{"compound": "CoF5Zn", "space_group": "P2_1/c", "method": "r²SCAN+U", "spacing between the uppermost valence band and the next one of like spin [eV]": 0.00}
{"compound": "BiO6PuSr2", "space_group": "C2/m", "method": "DFT (r2SCAN)", "spacing between the uppermost valence band and the next one of like spin [eV]": 0.03}